Simulation summary

LDA gives AgIrS2 (No. 164) (remark: doubtful: it includes the strain energy of another functional's geometry) a formation energy of -0.2 eV per atom.
HISS gives BeCdGe2As4 (No. 82) a calculated smallest direct gap of 1.559 eV.
HSE06 predicts that ordered Ta0.75Nb0.25 (No. 225) (remark: doubtful: it includes the strain energy of another functional's geometry) has a formation energy of 0.0 eV per atom.
PBEsol gives LuRuZn2 (No. 139) a lowest optical phonon at the zone centre (negative if imaginary) of 110.0 cm⁻¹, a resistivity from phonons at 300 K (in the basal plane) of 13.16 μΩ cm, a resistivity from phonons at 300 K (along c) of 16.24 μΩ cm, an electron-phonon coupling constant λ of 0.278 and an electrons' mean free path at 300 K of 9.785 nm.
r2SCAN predicts that GeSiCSn (P3m1) (at 15 GPa) has a lattice constant a of 3.569 Å, a lattice constant c of 5.969 Å, a density of 5.836 g/cm³, a mean distance to the nearest neighbour of 2.035 Å, a shortest distance from Si to its first shell of neighbours of 1.855 Å and a longest distance from Si to its first shell of neighbours of 1.855 Å.
BEEF-vdW predicts that Ga3AlSeTe5 (No. 8) (remark: doubtful: it includes the strain energy of another functional's geometry) has a formation energy of -0.4 eV per atom.
optPBE-vdW predicts that Co2P2SeS (No. 4) (remark: doubtful) has an electron effective mass of 5.03 electron masses.
PET-OMat-S (machine-learned potential) gives MoPd3 (No. 194) a bulk modulus of 212 GPa.
r2SCAN gives RuRhCdSn (No. 216) (lattice fixed to that of RuRhZnSn) a density of states within about 0.2 eV of the Fermi level of 0.293 states/eV per atom and a mean Fermi velocity of 7.670 10⁵ m/s.
r2SCAN gives YSc2InN4 (No. 119) (-2.4% (001) biaxial strain, out-of-plane dimension fixed) a calculated band gap of 1.1 eV.
PBEsol gives K2SeI4 (No. 139) a static dielectric constant of 9.
EAM (force field) gives FePd2Pt (No. 123) a highest zone-centre vibration of the computed cell of 242.0 cm⁻¹ and an energy of mixing from FePt3 and FePd3 in the Pm-3m structure of 40.48 meV/atom.